DFT results

Within DD-RSH-CAM, CoAsO4 [Pnc2, no. 30] is found to have a theoretical width of the largest electronic gap close to EF of 4.848 eV and a theoretical energy gap between occupied and unoccupied states of 4.848 eV.

Within PBEsol+DMFT, a substitutional copper impurity at the manganese site (Cu_Mn) in MnAlF5 [Cmcm, no. 63] (substitution level 1/6) is found to have a largest screened d-shell local moment in the paramagnetic phase of 4.923 Bohr magnetons and a maximum instantaneous local moment of a d shell of 4.931 Bohr magnetons.

Within SevenNet-0 (machine-learned potential), Mn2Ni12InGa [I4/mmm, no. 139] is found to have a B0 of 138 GPa.

Within hybrid DFT (HSE06), the (110) surface plane of CaY2Au2CuIn3 [Amm2, no. 38] (film 5.4 angstroms in thickness) (remark: doubtful) is found to have a density of states within about 0.2 eV of the Fermi energy of 0.572 states/eV per atom.

Mg3PtPd2 [P4/mmm, no. 123] was studied in vdW-DF-cx, where its theoretical VBM–CBM gap equals 0.00 eV.

A substitutional silicon impurity at the carbon site (Si_C) in YScCS [P63mc, no. 186] (substitution level 1/8) was studied in hybrid DFT (HSE06), where its substitution energy equals 1.50 eV.

A neutral Mn-on-As antisite in Sc3Zr3MnAs2 [P31m] (27-atom cell, from the pure elements) was studied in PET-OMat-S (machine-learned potential), where its formation energy equals 3.35 eV.

Within DD-r²SCANH, Ir substituting for Mg in Mg2SiO4 [Fd-3m] (1 in 8) (remark: doubtful) is found to have a theoretical width of the largest electronic gap close to EF of 3.452 eV. When undoped Mg2SiO4 (forsterite, Pnma) is measured, the band gap is 7.8 eV.

Within SOGGA, the (100) surface plane of Ti2Pt3Zn [C2/m, no. 12] (film 12.3 angstroms in thickness) (remark: doubtful) is found to have an E_vac − EF of 4.14 eV.

A neutral aluminum monovacancy (V_Al) (site 1 of 4) in In3GaAl4As8 [Pm, no. 6] (32-atom host supercell) was studied in PBEsol+D3(BJ) (remark: doubtful), where its total magnetization of the cell equals 1.017 Bohr magnetons.

A neutral Zr vacancy (next to 4 N and 2 O) in Zr5N5O2 [C2/m] (36-atom cell) was studied in BLYP (remark: doubtful: the average over energy may be far from the value at the Fermi level itself, and can even change the other way), where its density of states within about 0.4 eV of the Fermi energy equals 0.155 states/eV per atom.

The (100) surface plane of Ta2NbGa2 [P4/mbm, no. 127] (film 13.7 angstroms in thickness) was studied in BEEF-vdW, where its density of states within about 0.2 eV of the Fermi energy equals 0.615 states/eV per atom.